First-principles data

Calculations on interstitial H in amorphous In-Ga-O with an In/Ga atomic ratio of 3/1 with HSE06 (relaxed in HSE06) (remark: a learned potential made the glass; not checked against measurements; the RPA puts such levels lower in energy) yield an inter-sample SD of the (+1/-1) defect transition level from each charge state's minimum-energy site (non-hydride configurations excluded at q = -1) of 0.14 eV.
With HSE06 (relaxed in HSE06), we obtain for interstitial H in amorphous In-Zn-O with an In/Zn atomic ratio of 2/1 (remark: a learned potential made the glass; not checked against measurements; the RPA puts such levels lower in energy; some of its traps are shallow in r2SCAN, and may ionise in a larger cell) a standard deviation across samples of the thermodynamic (+1/-1) transition level, each charge state at its most stable site of 0.12 eV.
With HISS, we obtain for interstitial H in amorphous Ga-Zn-O with an Ga/Zn atomic ratio of 5/1 (remark: a learned potential made the glass; not checked against measurements) an inter-sample SD of the (+1/-1) defect transition level from each charge state's minimum-energy site (non-hydride configurations excluded at q = -1) of 0.19 eV and a standard deviation across samples of the thermodynamic (+1/-1) transition level, each charge state at its most stable site of 0.15 eV.
Calculations on interstitial H in amorphous In-Ga-Zn oxide (In:Ga:Zn = 4:1:1) with DD-PBE0 (remark: a learned potential made the glass; not checked against measurements) yield an inter-sample SD of the (+1/-1) defect transition level from each charge state's minimum-energy site (non-hydride configurations excluded at q = -1) of 0.19 eV.
Calculations on V_O in amorphous In-Ga-O (In:Ga = 1:2 at. ratio) with DD-PBE0 (remark: a learned potential made the glass; not checked against measurements) yield a standard deviation across samples of the thermodynamic (+2/0) transition level, each charge state at its most stable site of 0.10 eV.
With HISS, we obtain for H interstitial in amorphous In-Ga-Zn-O (In:Ga:Zn = 10:1:1) (remark: a learned potential made the glass; not checked against measurements; some of its traps are shallow in r2SCAN, and may ionise in a larger cell) a standard deviation across samples of the thermodynamic (+1/-1) transition level, each charge state at its most stable site of 0.08 eV.
Calculations on V_O in amorphous In-Ga-Zn-O (In:Ga:Zn = 4:2:3 at. ratio) with r²SCAN (remark: a learned potential made the glass; not checked against measurements; the RPA puts such levels lower in energy) yield a standard deviation across samples of the thermodynamic (+2/0) transition level, each charge state at its most stable site of 0.10 eV.
With DD-PBE0, we obtain for V_O in amorphous In-Ga-Zn-O (In:Ga:Zn = 5:1:6 at. ratio) (remark: a learned potential made the glass; not checked against measurements; some of its traps are shallow in r2SCAN, and may ionise in a larger cell) a standard deviation across samples of the thermodynamic (+2/0) transition level, each charge state at its most stable site of 0.12 eV.
Calculations on H interstitial in amorphous In-Ga-Zn-O (In:Ga:Zn = 2:3:1) with DD-PBE0 (remark: a learned potential made the glass; not checked against measurements; some of its traps are shallow in r2SCAN, and may ionise in a larger cell) yield a standard deviation across samples of the thermodynamic (+1/-1) transition level, each charge state at its most stable site of 0.19 eV.
With DD-PBE0, we obtain for O vacancy in a-In2O3 (remark: a learned potential made the glass; not checked against measurements; some of its traps are shallow in r2SCAN, and may ionise in a larger cell) a standard deviation across samples of the thermodynamic (+2/0) transition level, each charge state at its most stable site of 0.12 eV.
Calculations on interstitial H in amorphous In-Zn-O with an In/Zn atomic ratio of 1/5 with HSE06 (remark: a learned potential made the glass; not checked against measurements; the RPA puts such levels lower in energy; some of its traps are shallow in r2SCAN, and may ionise in a larger cell) yield a standard deviation across samples of the thermodynamic (+1/-1) transition level, each charge state at its most stable site of 0.24 eV.
With HISS, we obtain for interstitial H in amorphous In-Ga-O with an In/Ga atomic ratio of 2/1 (remark: a learned potential made the glass; not checked against measurements; some of its traps are shallow in r2SCAN, and may ionise in a larger cell) a standard deviation across samples of the thermodynamic (+1/-1) transition level, each charge state at its most stable site of 0.17 eV.
Calculations on low-density amorphous InGaZnO4 (mass density 5.24 g/cm³) containing an H_i defect with HISS (remark: a learned potential made the glass; not checked against measurements) yield an inter-sample SD of the (+1/-1) defect transition level from each charge state's minimum-energy site (non-hydride configurations excluded at q = -1) of 0.16 eV.
With DD-PBE0, we obtain for an O vacancy in amorphous Ga2O3 (remark: a learned potential made the glass; not checked against measurements) a standard deviation across samples of the thermodynamic (+2/0) transition level, each charge state at its most stable site of 0.19 eV.